DFT results

DFT (r2SCAN) run on kesterite Cu2ZnSnSe4 (space group I-4) finished: cell parameter a = 5.700 Å, lattice parameter c = 11.39 Å, volumetric mass density = 5.630 g/cc, average nearest-neighbour interatomic distance = 2.441 Å, shortest center-to-vertex distance in the Zn coordination polyhedron = 2.463 Å, largest Zn–ligand distance in the first coordination shell = 2.463 Å; vs expt.: a = 5.688, c = 11.338 Å (XRD), density 5.68 g/cm³ (tetragonal)